First-principles data

the Ge + Tl system (two neutral atoms in free space) (lowest electronic state found, head-on collision, vs. center-of-mass energy) was studied in scalar-relativistic CCSD(T) (remark: not checked against measurements; lacks spin-orbit coupling, which matters here), where its distance of closest approach (at 1 eV) equals 2.016 Å, its distance of closest approach (at 3 eV) equals 1.889 Å, its distance of closest approach (at 10 eV) equals 1.670 Å, its distance of closest approach (at 30 eV) equals 1.434 Å and its distance of closest approach (at 100 eV) equals 1.167 Å.